Computed values

compound	case	functional	remark	¹⁷O quadrupole coupling constant (C_Q) [MHz]	quadrupolar asymmetry parameter ηQ
InGaZnO4 in a low-density amorphous state at 4.75 g/cm³	O atom (bonded to 2 In and 2 Zn; 2.46 Å from the defect) at an O vacancy holding two H (charge 0; as two H on metals; the missing O was bonded to 1 In and 3 Zn; nearest metals Zn at 1.9 Å, In at 2.0 Å, Zn at 2.1 Å, Zn at 2.9 Å and Zn at 3.1 Å)	DFT-r2SCAN	such values missed their lab check; a learned potential made the glass	-2.17	0.47